When wurtzite GaN with Zn on 12.5% of the cation sites and Sn on 12.5% of the cation sites (stress-free, one quasi-random Ga36Zn6Sn6N48 cell, single domain) is calculated with DFT-LDA (remark: not checked against measurements), the piezoelectric stress constant e33 is 0.96 C/m2, the piezoelectric stress constant e31 is -0.52 C/m2, the piezoelectric stress constant e15 is -0.35 C/m2 and the e31,f is -0.79 C/m2.
When wurtzite Al0.75Sc0.25N with Zn on 8.33% of the cation sites and Ti on 8.33% of the cation sites (stress-free, one quasi-random Al28Sc12Ti4Zn4N48 cell, single domain) is calculated with r2SCAN meta-GGA (remark: not checked against measurements), the piezoelectric stress constant e33 is 2.30 C/m2, the piezoelectric stress constant e31 is -0.62 C/m2, the piezoelectric stress constant e15 is -0.22 C/m2 and the e31,f is -1.97 C/m2.